Simulation summary

Calculations on Al at the Zn position (4-fold site) in Zn$_{4}$As$_{2}$Se in #63 (1/16 substitution) with DFT-PBEsol yield a lattice parameter along the a axis of 6.471 Å, a unit-cell edge length b of 11.18 Å, a c-axis length of 8.020 Å, an average distance from the impurity site to the 4 nearest atoms of 2.479 Å and a volume change per atom of 0.134 %.